First-principles data

In2Ge2Te (space group I41/amd) / r2SCAN+rVV10 / calculated bandgap: 0.0 eV
β′-As2Te3 / hybrid DFT (HSE06) / calculated bandgap: 0.7 eV [measured: As2Te3 (monoclinic, C2/m): band gap 1.0 eV (0 K)]
CdN2Si (space group Pna21) / hybrid DFT (HSE06) / calculated bandgap: 2.9 eV
Be2H6Mg (space group C2/c) / r2SCANh / calculated bandgap: 6.2 eV